formula & case & theory & E$_{def}$(surface) [eV] & adsorbate preparation energy [eV] & interaction energy (E$_{int}$) of the distorted fragments, adsorbate and surface [eV] & dispersion component of the adsorption energy from the nonlocal correlation functional [eV] & ZPE change on adsorption [eV] & harmonic wavenumber of the highest-frequency adsorbate mode [1/cm] \\
\hline
H2S adsorbed on bare α-quartz SiO2(0001), closed by siloxane bridges & coverage 0.70 per nm², intact & r2SCAN+rVV10 & 0.00 & 0.00 & -0.18 & -0.10 & 0.04 & 2716 \\